DFT results

- GdRu2Si (Cmcm), (150) surface: DFT-r2SCAN surface energy per unit area 1.68 J m⁻²
- Ni$_4$CaB (P6/mmm, #191), (10-10) facet: DFT-PBEsol surface energy per unit area 1.94 J m⁻²
- Zr$_3$O$_3$N$_2$ (Cmcm, #63), (100) facet: DFT-r2SCAN surface energy per unit area 1.21 J m⁻²
- Os$_2$ThP$_2$ (Pnma, #62), (201) facet: DFT-r2SCAN surface energy per unit area 1.74 J m⁻²
- AlIn$_3$As$_4$ (I-42m, #121), (001) facet: DFT-r2SCAN surface energy per unit area 0.82 J m⁻²
- Hg$_2$Zr$_2$Hf$_2$C$_3$ (P-3m1, #164), (0001) facet: DFT-r2SCAN surface energy per unit area 1.00 J m⁻²
- AlGa$_2$N$_3$ (Cmc2$_1$, #36), (110) facet: r²SCAN+rVV10 surface energy per unit area 2.33 J m⁻²
- wurtzite-derived Mg$_2$PN$_3$, (110) facet: DFT-r2SCAN surface energy per unit area 1.87 J m⁻²